Na2BeGeAs2 (P3m1) by PBEsol => frequency of the lowest Γ-point optical mode (negative values denote imaginary frequencies) 41.41 1/cm, lowest photon energy hν with α ≥ 10 μm⁻¹ 1.691 eV, 589 nm reflectivity 43.50 %, index of refraction n for 589 nm light 4.479, Im(ñ) at 589 nm 1.299, index of refraction n for 193 nm light 1.056
SrCu2GeSb2 (P-3m1, no. 164) by PET-MAD-S 1.6 (machine-learned potential) => frequency of the lowest Γ-point optical mode (negative values denote imaginary frequencies) -36.51 1/cm
Pd2C (I4/mcm, no. 140) by r²SCAN (remark: doubtful) => frequency of the lowest Γ-point optical mode (negative values denote imaginary frequencies) -272.8 1/cm
TaNb6MoC4 (P3m1, no. 156) by PET-OMAD-S (machine-learned potential) => frequency of the lowest Γ-point optical mode (negative values denote imaginary frequencies) 30.40 1/cm
SnHg4S2Te3 (I4mm) by PET-OMAD-S (machine-learned potential) => frequency of the lowest Γ-point optical mode (negative values denote imaginary frequencies) -60.41 1/cm
ordered GaP0.5As0.5 (Cm, no. 8), +2% biaxial strain in the (010) plane by r²SCAN => frequency of the lowest Γ-point optical mode (negative values denote imaginary frequencies) 71.81 1/cm
SrCaBeP2 (Cmc2_1, no. 36) by PET-MAD-S 1.6 (machine-learned potential) => frequency of the lowest Γ-point optical mode (negative values denote imaginary frequencies) 93.43 1/cm
CoAu7 (Fm-3m, no. 225) by EAM (force field) (remark: not the ground state) => frequency of the lowest Γ-point optical mode (negative values denote imaginary frequencies) 42.37 1/cm